We ran PBE on the P_O defect (next to 3 Cd and 3 Zn) in MgCdZnO3 (No. 156) (1 in 12) (remark: doubtful: it includes the strain energy of another functional's geometry) and found that its substitution energy E_sub is 4.51 eV.
We ran PET-OMat-S (machine-learned potential) on the Sn_Sb defect in ordered In0.5Ga0.5As0.5Sb0.5 (No. 156) (1 in 9) and found that its substitution energy E_sub is 0.55 eV.
When the Ga_Hg defect in ordered Cd0.5Hg0.5Te (No. 160) (1 in 7) is calculated with SevenNet-l3i5+D3(BJ) (machine-learned potential), the substitution energy E_sub is -0.33 eV.
When the Al_Ge defect in GeSi5 (No. 10) (1 in 4) is calculated with r2SCAN (remark: doubtful: it includes the strain energy of another functional's geometry), the substitution energy E_sub is 0.85 eV.
When the Pb_Sc defect in Sc2PCl3 (No. 123) (1 in 8) is calculated with optB86b-vdW (remark: doubtful: it includes the strain energy of another functional's geometry), the substitution energy E_sub is 4.29 eV.
We ran SevenNet-0+D3(BJ) (machine-learned potential) on the Bi_Sn defect in ZrSnSe4 (No. 164) (1 in 4) and found that its substitution energy E_sub is 0.67 eV.
When the Bi_Sn defect (4-fold site) in Sn2Si4C5Ge (No. 6) (1 in 4) is calculated with PET-MAD-S 1.6 (machine-learned potential), the substitution energy E_sub is 0.74 eV.
We ran PBEsol on Ag substituting for Co in FeCoPtNi (Pmmm) (1 in 8) and found that its substitution energy E_sub is 0.88 eV.
We ran PET-OMat-S (machine-learned potential) on Cl substituting for S in IrSbS (Pmn21) (1 in 8) and found that its substitution energy E_sub is 0.85 eV.
When the S_Se defect (site 2 of 4) in WHf3Se8 (No. 25) (1 in 16) is calculated with r²SCAN+D3(BJ), the substitution energy E_sub is -0.52 eV.
We ran MACE-MPA-0+D3(BJ) (machine-learned potential) on the Br_Se defect (site 2 of 3) in ordered In0.25Ga0.75Te0.25Se0.75 (No. 156) (1 in 12) and found that its substitution energy E_sub is -0.26 eV.
When the S_As defect in ordered AlAs0.5Sb0.5 (No. 115) (1 in 8) is calculated with PBEsol, the substitution energy E_sub is 0.19 eV.
We ran WC on the Ga_Sn defect in SnGe9Si2 (No. 156) (1 in 4) (remark: doubtful: it includes the strain energy of another functional's geometry) and found that its substitution energy E_sub is -0.41 eV.
We ran r2SCAN on the Nb_Hf defect in ordered Hf0.5Ti0.5Si2 (No. 22) (1 in 6) (remark: doubtful: it includes the strain energy of another functional's geometry) and found that its substitution energy E_sub is -0.34 eV.
When Se substituting for C in Hf4C3N (Pm-3m) (1 in 12) is calculated with WC (remark: doubtful: it includes the strain energy of another functional's geometry), the substitution energy E_sub is 2.12 eV.
When Cu substituting for Zn in MgZnGeO4 (Imma) (1 in 4) is calculated with PBE, the substitution energy E_sub is 2.12 eV.
We ran PBEsol on the Sn_Mn defect in pyrolusite (MnO2) (1 in 8) and found that its substitution energy E_sub is 1.01 eV.
We ran LDA on Zn substituting for Ag in NaAgSc2Te2Se2 (P4/mmm) (1 in 4) (remark: doubtful: it includes the strain energy of another functional's geometry) and found that its substitution energy E_sub is -0.50 eV.
We ran r²SCAN+rVV10 on the Pb_Ga defect in D019 Ti3Ga (1 in 6) and found that its substitution energy E_sub is 1.08 eV.
We ran PBE on Hf substituting for Bi in BiRuO3 (R3c) (1 in 6) (remark: doubtful) and found that its substitution energy E_sub is -5.34 eV.
When the Ni_Cr defect in W2MoCrN4 (No. 164) (1 in 4) is calculated with PET-OMat-S (machine-learned potential), the substitution energy E_sub is 1.09 eV.
We ran PBE+D3(BJ) on In substituting for Zn in ZnSnAs2 (P-4m2) (1 in 8) (remark: doubtful: it includes the strain energy of another functional's geometry) and found that its substitution energy E_sub is 0.43 eV.
When C substituting for N in In2NP (P3m1) (1 in 9) is calculated with MACE-MPA-0 (machine-learned potential), the substitution energy E_sub is 1.54 eV.
When the Al_Ge defect in ordered SrNiSi0.5Ge0.5 (No. 25) (1 in 4) is calculated with PBEsol, the substitution energy E_sub is 0.89 eV.
When the Al_Si defect in zincblende SiC (1 in 27) is calculated with LDA, the substitution energy E_sub is 1.82 eV.
When the N_S defect (site 3 of 8) in ZrSnS4 (No. 156) (1 in 24) is calculated with PET-OMat-S+D3(BJ) (machine-learned potential), the substitution energy E_sub is 2.84 eV.
We ran PBEsol on the Sn_Si defect in orthorhombic PtSi (No. 62) (1 in 16) and found that its substitution energy E_sub is 0.86 eV.
We ran PBE on the Bi_Si defect (site 1 of 5) in GeSi5C5Sn (No. 156) (1 in 20) and found that its substitution energy E_sub is 4.77 eV.
We ran PET-OMAD-S (machine-learned potential) on the Pb_Tl defect (site 2 of 3) in Tl6Sb5Bi (No. 115) (1 in 12) and found that its substitution energy E_sub is 0.04 eV.
We ran MACE-MPA-0 (machine-learned potential) on the Zr_Ta defect in TiTaC2 (No. 166) (1 in 8) and found that its substitution energy E_sub is -0.33 eV.
We ran PBEsol on the O_N defect in ordered Hf1.5Zr0.5CN (No. 139) (1 in 8) and found that its substitution energy E_sub is -1.54 eV.
When the Ga_Si defect (next to 1 Mo, 5 Si and 4 W) in ordered W0.75Mo0.25Si2 (No. 65) (1 in 24) is calculated with PBE, the substitution energy E_sub is 0.57 eV.